DFT results

r²SCAN predicts that Fr3CuF6 (space group P-1, #2) has a magnetization M of 0.00 μB/atom.

r²SCAN+U gives Co2Mn3Cr(PO4)6 (space group P1, #1) a magnetization M of 0.19 μB/atom.